a-In2O3, O atom (bonded to 4 In; 3.58 Å from the defect) at interstitial H (charge +1; as a hydroxyl; nearest metals In at 2.6 Å, In at 2.7 Å, In at 2.7 Å, In at 2.9 Å and In at 2.9 Å) | LAK on r2SCAN geometries (remark: such values missed their lab check; a learned potential made the glass) | ¹⁷O NMR quadrupolar coupling parameter C_Q 1.25 MHz
GaP, O_P–H_i, charge +2, Cs symmetry, local vibrational mode: the 3rd highest of 4, a bend or wag of H across its bond to O | DFT-r2SCAN | harm. freq. 601 cm⁻¹ | ω_harm (64-site cell, 1 k-point) 602 cm⁻¹ | wavenumber ν̃ in the harmonic approximation for ²H on the defect's H site 458 cm⁻¹ | harmonic LVM frequency with the defect's ¹⁶O replaced by ¹⁸O 597 cm⁻¹
reaction Si3H8* → SiH3SiH2SiH2* + H* on Si-terminated NiSi2(111) precovered with 7.8 CO per nm², 1.15 nm² surface supercell | rev-vdW-DF2 (remark: this method missed its lab check on clean surfaces' barriers; the layer has a lower arrangement that the search missed; the surface itself rearranges; counts from the reactant's rearranged layer; the top may be too high, as its layer is in a higher form than the reactant's; the layer is metastable; it binds differently on the clean surface) | change in transition-state energy from the clean surface, with both energies relative to the gas -0.07 eV
reactant complex of the gas-phase oxidative addition Ir(Me-amd)(CO)2 + N2H4 → Ir(Me-amd)(NH2)2(CO)2, singlet; Me-amd: N,N'-dimethylacetamidinate | ωB97X-D3(BJ) | molar entropy at 298 K and 1 bar referenced to the isolated reactants -144.7 J/(mol K) | Hirshfeld partial charge summed over the first reactant's atoms 0.00 e
the gas-phase protolysis PtH(CH3)(cod) + H2 → PtH2(cod) + CH4, cod: 1,5-cyclooctadiene | ωB97X-D3(BJ) | TS entropy at 298 K and 1 bar relative to separated reactants (singlet pathway, step 1 of 2) -130.2 J/(mol K) | zero-point correction to the barrier measured from the separated reactants for step 1 of 2 on the singlet pathway 13.9 kJ/mol
bare Rh(111) surface, band of the symmetric Rh-Si stretch of SiH bonded to three Rh (one mode per cell) at the reacting site after the step SiH2Cl* → SiH2* + Cl* (earlier: SiH2Cl2 dissociates at its bond to Cl), 1.0 nm² supercell | rev-vdW-DF2 (remark: not checked against measurements; the product may have lower forms) | absolute IR intensity A per cell (E-field perpendicular to the surface) 2.3 km/mol
alpha-Al2O3 (space group R-3c), Re on Al's site, net spin 1 μB at charge +3 and 2 μB at charge +2 | DD-r2SCAN | ΔQ (+3/+2) 1.18 amu^½ Å | max. atomic displacement, +3/+2 0.13 angstrom
interstitial H near the interface of orthorhombic Hf0.5Zr0.5O2(100) on amorphous SiO2, 1.8 Å into the amorphous SiO2 from interface 1, bonded to 1 O at charge +1, bonded to 1 Si at charge -1 | TASK (remark: one site in one model; a metastable level in HSE06; the H stays a proton, with its electrons on the stack's own atoms; the same calculation in HSE06 missed its lab check) | thermodynamic transition level (+1/0) with respect to the valence band maximum of orthorhombic Hf0.5Zr0.5O2 4.67 eV | thermodynamic transition level (0/-1) with respect to the valence band maximum of orthorhombic Hf0.5Zr0.5O2 1.22 eV
GaAl3P4 (space group P-43m), Ir on Ga's site, an ordered alloy | r2SCAN with HSE06 band edges | maximum stable charge state 2 e | minimum stable charge q_min -1 e
polar orthorhombic (Pca21) HfO2 with Er on 6.25% of the cation sites and compensating vacancies on 1.56% of the O sites, (111) film at +2% biaxial strain, one quasi-random Hf30Er2O63 cell, uniform polarization reversal through the tetragonal structure | DFT-PBEsol (remark: not checked against measurements; the tetragonal structure is distorted) | ΔEsw (switching barrier) 42.9 meV per formula unit | reaction energy of polarization switching, E_final − E_initial, without dopant rearrangement 11.2 meV per formula unit | c-axis spontaneous polarization, half the polarization change on switching 44.6 μC/cm²
the reaction RuO(OH)* → RuO* + OH* on Al/Ru-terminated RuAl(110) | r2SCAN+rVV10//rev-vdW-DF2 (remark: the same calculation in rev-vdW-DF2 missed its lab check; the slab's lower magnetic state isn't used) | intrinsic activation energy of the surface step, from the adsorbed reactant 0.55 eV
ligand-exchange intermediate for TiH3Cl(g) + BH3(g) → TiH4(g) + BH2Cl(g), total spin 0, having both the existing and the new bonds | ωB97X-D3(BJ) | molar entropy at 298 K and 1 bar referenced to the isolated reactants -143.7 J/(mol K) | Ti–B bond length (additional bond between the reactants) 2.24 angstrom | MBO(Ti–B) for the additional bond between reactants 1 and 2 0.33 | Ti–H bond length (additional bond between the reactants) 1.99 angstrom | MBO(Ti–H) for the additional bond between reactants 1 and 2 0.25 | Hirshfeld partial charge summed over the first reactant's atoms 0.08 e
gaseous BHEt2, name: diethylborane | G0W0@ωB97X-D3(BJ)//ωB97X-D3(BJ) | vertical ionization energy from occupied level 7 (counted from the HOMO, degenerate levels as one) 15.4 eV | vertical ionization energy from occupied level 8 (counted from the HOMO, degenerate levels as one) 16.2 eV
cubic Ni (space group No. 225), Rh_Ni at the 1/2⟨110⟩ edge dislocation, b = 1/2⟨110⟩, line direction ⟨112⟩, slip plane (111), defect spacing of 8.7 Å along the line | RPBE | nearest-neighbor distance of Rh at the dislocation core 2.48 angstrom | Löwdin Q(Rh), core site -0.13 e | Hirshfeld magnetic moment of Rh at the dislocation core 0.66 μB | distance of the lowest-energy site from the dislocation core centre 2.9 angstrom | excess Voronoi cell volume at its preferred segregation site in the solute-free core 6.3 %
rutile TiO2 (space group P42/mnm), Ni on Ti's site, charge +2, spin 1, about Cs symmetry, nucleus: O with 3 Ti at 1.93 to 2.04 Å, 2.75 Å from the atom with the most spin | DFT-HSE06 (remark: a lower, rearranged state exists; the ground state is unsure) | p-orbital spin population in the atom's PAW sphere 0.042 electrons
ZnTe (space group F-43m), vacancy of Te, net spin 0 μB at charge +2 and 1 μB at charge +1 | DD-r2SCAN (remark: one charge is never the lowest (negative U)) | ΔQ (+2/+1) 8.92 amu^½ Å | max. atomic displacement, +2/+1 0.98 angstrom